First-principles data

| compound | symmetry | system | functional | net magnetization [Bohr magnetons per atom] |
|---|---|---|---|---|
| Mn3Pt5 | P2/m, No. 10 | (001) in-plane biaxial strain of +1%, no out-of-plane cell relaxation | r2SCAN meta-GGA | 0.0 |
| Sm2Ni2In | Cmmm | - | SOGGA11 | 2.2 |